At the HSE06 level, the hafnium–magnesium complex (Hf_Al–Mg_Al) in alpha-Al₂O₃ (#167) (charge +1, spin 1/2, about C1 symmetry, nucleus: Al with 6 O at 1.85 to 1.96 Å, 1.94 Å from the atom with the most spin) (remark: the isotropic part lacks core polarization) shows an isotropic ²⁷Al HFCC of -13.3 MHz and a ²⁷Al anisotropic hyperfine constant b (A∥ = a + 2b) of 0.84 MHz.
At the PBEsol on HSE06 geometries level, the hafnium–zirconium complex (Hf_Al–Zr_Al) in AlN (charge 0, spin 1, about Cs symmetry, nucleus: Al with 4 N at 1.87 to 1.92 Å, 4.67 Å from the atom with the most spin) (remark: the ground state is unsure; the isotropic part lacks core polarization) shows an isotropic ²⁷Al HFCC of 9.05 MHz and a ²⁷Al anisotropic hyperfine constant b (A∥ = a + 2b) of 0.36 MHz.